{"formula": "cubic copper tantalum telluride (Cu3TaTe4)", "sg": "P-43m, #215", "xc": "r2SCAN and r2SCAN+rVV10", "highest polar LO phonon frequency [cm-1]": 228}
{"formula": "half-Heusler YPdSb", "xc": "DFT (r2SCAN)", "highest polar LO phonon frequency [cm-1]": 185}
{"formula": "half-Heusler LiGaSi", "xc": "DFT (r2SCAN)", "highest polar LO phonon frequency [cm-1]": 349}
{"formula": "triclinic DyCuW2O8", "sg": "P-1, #2", "xc": "DFT (r2SCAN)", "highest polar LO phonon frequency [cm-1]": 916}
{"formula": "monoclinic Zn4MnTe5", "sg": "Cm, #8", "xc": "r2SCAN+rVV10 and PBEsol+U", "highest polar LO phonon frequency [cm-1]": 214}
{"formula": "monoclinic Ag2CuMnO4", "sg": "P2/m, #10", "xc": "r2SCAN+U and HSE06", "highest polar LO phonon frequency [cm-1]": 712}
{"formula": "ilmenite-type manganese metastannate", "sg": "R-3, #148", "xc": "r2SCAN+U and HSE06", "highest polar LO phonon frequency [cm-1]": 648}
{"formula": "K3SbS4", "sg": "I-43m", "xc": "r2SCAN and r2SCAN+rVV10", "highest polar LO phonon frequency [cm-1]": 378}
{"formula": "rhombohedral RbNdSe2", "sg": "R-3m, #166", "xc": "r2SCAN and r2SCAN+rVV10", "highest polar LO phonon frequency [cm-1]": 199}
{"formula": "alpha-sodamide", "xc": "DFT (r2SCAN)", "highest polar LO phonon frequency [cm-1]": 3449}
{"formula": "La2SiO5", "sg": "C2/c", "xc": "DFT (r2SCAN)", "highest polar LO phonon frequency [cm-1]": 1019}
{"formula": "BaSr3Sb2O", "sg": "I4mm", "xc": "r2SCAN and r2SCAN+rVV10", "highest polar LO phonon frequency [cm-1]": 320}
{"formula": "monoclinic hafnium(IV) fluoride (HfF4)", "sg": "C2/c, #15", "xc": "DFT (r2SCAN)", "highest polar LO phonon frequency [cm-1]": 688}
{"formula": "orthorhombic Ag2SbBS4", "sg": "Pmn21, #31", "xc": "DFT (r2SCAN)", "highest polar LO phonon frequency [cm-1]": 660}
{"formula": "orthorhombic Cs2Co3S4", "sg": "Ibam, #72", "xc": "r2SCAN and HSE06", "highest polar LO phonon frequency [cm-1]": 348}
{"formula": "orthorhombic CaTi4N6", "sg": "Cmcm, #63", "xc": "DFT (r2SCAN)", "highest polar LO phonon frequency [cm-1]": 904}
{"formula": "triclinic cadmium diphosphate (Cd2P2O7)", "sg": "P-1, #2", "xc": "DFT (r2SCAN)", "highest polar LO phonon frequency [cm-1]": 1211}
{"formula": "orthorhombic Ca4BiNTe", "sg": "Cmcm, #63", "xc": "r2SCAN and r2SCAN+rVV10", "highest polar LO phonon frequency [cm-1]": 440}
{"formula": "cubic Mg3ZnTe4", "sg": "P-43m, #215", "xc": "r2SCAN and r2SCAN+rVV10", "highest polar LO phonon frequency [cm-1]": 296}
{"formula": "double perovskite Ba2ZnUO6", "xc": "DFT (r2SCAN)", "remark": "has imaginary modes", "highest polar LO phonon frequency [cm-1]": 665}
{"formula": "orthorhombic Te2SO7", "sg": "Pmn21, #31", "xc": "r2SCAN and r2SCAN+rVV10", "highest polar LO phonon frequency [cm-1]": 1228}
{"formula": "inverse spinel magnesium gallium oxide", "sg": "P4122, #91", "xc": "DFT (r2SCAN)", "highest polar LO phonon frequency [cm-1]": 748}
{"formula": "orthorhombic MnVSb2O8", "sg": "Cmmm, #65", "xc": "r2SCAN+U and HSE06", "highest polar LO phonon frequency [cm-1]": 802}
{"formula": "cubic GaAl3P4", "sg": "P-43m, #215", "xc": "DFT (r2SCAN)", "highest polar LO phonon frequency [cm-1]": 488}
{"formula": "magnesium scandium selenide spinel", "xc": "DFT (r2SCAN)", "highest polar LO phonon frequency [cm-1]": 320}
{"formula": "orthorhombic disilver trioxide (Ag2O3)", "sg": "Fdd2, #43", "xc": "DFT (r2SCAN)", "highest polar LO phonon frequency [cm-1]": 615}
{"formula": "orthorhombic vanadia (V2O5)", "sg": "Pnma, #62", "xc": "r2SCAN and r2SCAN+rVV10", "highest polar LO phonon frequency [cm-1]": 1111}
{"formula": "monoclinic MnSb2S4", "sg": "C2/m, #12", "xc": "r2SCAN+rVV10 and HSE06", "highest polar LO phonon frequency [cm-1]": 342}
{"formula": "triclinic BaSc2(P2O7)2", "sg": "P-1, #2", "xc": "DFT (r2SCAN)", "highest polar LO phonon frequency [cm-1]": 1271}
{"formula": "orthorhombic PbZrS3", "sg": "Pnma, #62", "xc": "DFT (r2SCAN)", "highest polar LO phonon frequency [cm-1]": 339}
{"formula": "GdCr3(BO3)4", "sg": "R32", "xc": "r2SCAN+U and HSE06", "highest polar LO phonon frequency [cm-1]": 1449}
{"formula": "SrGeV2O8", "sg": "C2/c", "xc": "DFT (r2SCAN)", "highest polar LO phonon frequency [cm-1]": 1021}